Calculated properties

compound & case & theory & remark & O 1s BE (vs. E_vac of the adsorbate-free surface, one-point calibration to experiment) [eV] & O 1s binding energy shift relative to the substrate peak [eV] \\
\hline
trimethylsilylated α-cristobalite SiO2(101) (2.4 OSiMe3/nm², 2.4 OH/nm²) & surface O atom (bonded to Si, and to Si of the adsorbate; 3.3 Å below the adsorbate-free surface's top heavy atom) beside the adsorbed product of the step O-H* + SiMe3(NMe2) → O-SiMe3* + HNMe2, adsorbed at an areal density of 0.61/nm² & HSE06 ΔSCF on r2SCAN+rVV10 geometries & its lab check passed, but had no case like this; one of several forms of this termination; the product may have lower forms & 536.60 & -0.63 \\